Calculated properties

Within HSE06, Na3NbO8 (I-42m) is found to have a calculated direct gap Eg,dir of 4.636 eV. PdP₂F₁₂ (P1̄) (lattice fixed to that of PdAs₂F₁₂) was studied in HSE06, where its calculated direct gap Eg,dir equals 2.995 eV. ordered RbTe₀.₅Se₀.₅S₂ (P1) (ε_[001] = +2.4%, uniaxial) was studied in LDA, where its calculated direct gap Eg,dir equals 1.253 eV. ordered In₀.₅Al₀.₂₅Ga₀.₂₅Se (P1) (under biaxial strain of +1.6% in the (010) plane) was studied in HSE06, where its calculated direct gap Eg,dir equals 1.387 eV. Within HSE06, Sn₃GeSi₁₀ (R3m) is found to have a calculated direct gap Eg,dir of 0.701 eV. Ag₂ZnGa₂S₅ (Cm) was studied in GW (G₀W₀@r2SCAN), where its calculated direct gap Eg,dir equals 1.766 eV. Within HSE06, Pb2ZnSnS4 (R-3m) is found to have a calculated direct gap Eg,dir of 0.610 eV. CsRb3P2Br10 (Pmm2) was studied in DD-PBE0, where its calculated direct gap Eg,dir equals 4.370 eV. Within HSE06, In₃Ga₃Sb₅As (Pm) is found to have a calculated direct gap Eg,dir of 0.392 eV and a harmonic mean of the directional hole effective masses of 0.076 mₑ. Na₂ScSbSe₂S₂ (P2/m) was studied in CAM-B3LYP, where its calculated direct gap Eg,dir equals 4.543 eV. SrTiO3 (R-3c) was studied in r2SCAN, where its calculated direct gap Eg,dir equals 2.325 eV. In the lab, SrTiO3 (cubic perovskite) shows a smallest direct gap of 3.75 eV (298 K, Gamma-Gamma). Within optB88-vdW, As₂SeTe₂ (R3̄m) (lattice fixed to that of Sc₂SeTe₂) is found to have a calculated direct gap Eg,dir of 0.620 eV.